{"compound": "bare β-Ga2O3(010)", "system": "surface Ga atom (bonded to 3 O, and to C of the adsorbate; 0.1 Å above the adsorbate-free surface's top heavy atom) beside reacted AlMe2Cl (split into CH3AlCl (on Ga and O) and CH3 (on Ga)), coverage 0.73 per nm²", "method": "HSE06 ΔSCF on r²SCAN+rVV10 geometries", "remark": "its lab check passed, but had no case like this; the surface is metastable, as it has a lower form; other products may be lower", "Ga 2p3/2 binding energy shift relative to the substrate peak [eV]": -0.32}